First-principles data

[HSEsol] Ga5NPAs3 (Cm), (010) surface, 7.6 Å film: computed band gap E_g = 2.06 eV
[HSE06] BeZn₂STe₂ (P6₃mc): computed band gap E_g = 1.46 eV
[HSE06] ScMoO₄F (C2/m): computed band gap E_g = 5.33 eV
[RS-DDH] tetragonal PbTiO₃: computed band gap E_g = 3.02 eV
[BEEF-vdW] PtSSe (P-3m1), sheet, 2 layers: computed band gap E_g = 0.90 eV
[HISS] (100) RhCu₅ surface (Cmmm), film 7.3 angstroms in thickness: computed band gap E_g = 0.00 eV
[HSEsol] (112̄0) Zr₂AlC surface (R3̄m), film 4.9 angstroms in thickness: computed band gap E_g = 0.00 eV
[HSE06] InGa2Al2N5 (I4mm), (110) surface, 8.6 Å film: computed band gap E_g = 1.91 eV
[HSE06+D3] AsP₅ (Cm), freestanding sheet, 1 ML: computed band gap E_g = 1.61 eV
[r²SCAN+SOC] La₄PtSeTeS (Imma): computed band gap E_g = 0.00 eV
[r2SCAN] CuAlGe (F-43m), (110) surface, 6.1 Å film: computed band gap E_g = 0.00 eV
[HSE06] (001) CaFeGe₂O₆ surface (C2/c), film 5.2 angstroms in thickness: computed band gap E_g = 3.03 eV
[HSE06] Pd8InGa2 (Immm), (001) surface, 18.2 Å film: computed band gap E_g = 0.00 eV
[HSE06] (100) BaPb₂F₅I surface (P4/nmm), film 6.0 angstroms in thickness: computed band gap E_g = 4.31 eV
[vdW-DF3-opt2] ordered AlAs₀.₃₇₅P₀.₁₂₅Sb₀.₅ (C2): computed band gap E_g = 1.21 eV
[r²SCAN+SOC] SrAgAl₃Ga₃ (P4mm): computed band gap E_g = 0.00 eV
[HSE06] (010) KCaBrI₂ surface (P2₁/m), film 4.6 angstroms in thickness: computed band gap E_g = 5.21 eV
[HISS+SOC] HgPH3 (P21/m): computed band gap E_g = 2.26 eV
[HSE06] (101̄0) Y₃Au₅ surface (P6̄2m), film 18.9 angstroms in thickness: computed band gap E_g = 0.00 eV
[r²SCAN+SOC] CaPt2GaSn (P4/nmm), (101) surface, 7.9 Å film: computed band gap E_g = 0.00 eV
[HSE06] YSc2N3 (Pmmn), (100) surface, 9.7 Å film: computed band gap E_g = 1.48 eV
[optB88-vdW] (101) Hf₂MoSi₂ surface (P4/mbm), film 11.4 angstroms in thickness: computed band gap E_g = 0.00 eV
[HSE06] (101̄1) Rb₂Sb₂Al₂O₇ surface (P3̄m1), film 12.7 angstroms in thickness: computed band gap E_g = 3.20 eV
[HSE06] GaAs (P4₂/mnm): computed band gap E_g = 1.32 eV; vs lab value: GaAs (phase not stated): band gap = 1.4 eV (n+ layer, rounded value)